Computed values

tetragonal Ti$_{5}$TaIr$_{2}$ [P$\bar{4}$m2], point defect Ti$_\text{Ta}$[0], 32-atom cell
functional: r2SCAN+rVV10
density of states within about 0.4 eV of the Fermi level: 1.122 states/eV per atom

triclinic Ta$_{3}$NbV$_{2}$N$_{3}$ [P1]
functional: r²SCAN
density of states within about 0.4 eV of the Fermi level: 0.472 states/eV per atom
energy of mixing from TaNbN and TaVN in the Cm structure: 14.80 meV/atom

Sn2Si9C [P3m1]
functional: TM
density of states within about 0.4 eV of the Fermi level: 0.168 states/eV per atom

monoclinic ordered Sc$_{2}$P$_{0.5}$As$_{0.5}$Bi [P2/m], point defect Bi$_\text{P}$[0], 32-atom cell
functional: r²SCAN
density of states within about 0.4 eV of the Fermi level: 0.257 states/eV per atom

tetragonal Mo$_{3}$B$_{2}$ [P4/mbm], point defect Nb$_\text{Mo}$ (12-fold site), 1 in 18
functional: HSE
density of states within about 0.4 eV of the Fermi level: 0.404 states/eV per atom

tetragonal Ru$_{2}$Ni$_{3}$CuAl$_{6}$ [P4mm], point defect Ni$_\text{Cu}$[0], 48-atom cell
functional: r2SCAN+rVV10
density of states within about 0.4 eV of the Fermi level: 0.420 states/eV per atom

orthorhombic W$_{3}$Ti$_{5}$Si$_{8}$ [Pmm2], point defect V$_\text{Ti}$[0] (site 3 of 3), 32-atom cell
functional: r²SCAN
density of states within about 0.4 eV of the Fermi level: 0.511 states/eV per atom

monoclinic Ti$_{6}$PtNiSi$_{8}$ [Pm]
functional: GGA-PBEsol
density of states within about 0.4 eV of the Fermi level: 0.595 states/eV per atom